Computed values

Ir(CH3C(O)CHC(CH2)O)(CO)2 adsorbed on Si-terminated IrSi(011) (axes b < a < c) by rev-vdW-DF2 (remark: a bond is so stretched that an adsorbate may be little more than its pieces) -> longest iridium-carbon bond length in the adsorbate 1.89 Å